gaseous Hf(SMe)4, name: tetrakis(methanethiolato)hafnium by ωB97X-D3(BJ) => ZPE 4.273 eV
gaseous GeI⁺, singlet, cation of: iodogermylidyne radical by ωB97X-D3(BJ) => ZPE 0.020 eV, harmonic vibrational frequency 330 1/cm
gaseous SnH3Me⁺, doublet, cation of: trihydrido(methyl)tin by ωB97X-D3(BJ) => ZPE 1.460 eV, ω$_{min}$ (harmonic) 98 1/cm, highest harmonic frequency ω$_{max}$ 3257 1/cm
gaseous NbF4⁻, singlet, anion of: niobium tetrafluoride by ωB97X-D3(BJ) => ZPE 0.196 eV, ω$_{min}$ (harmonic) 40 1/cm, highest harmonic frequency ω$_{max}$ 608 1/cm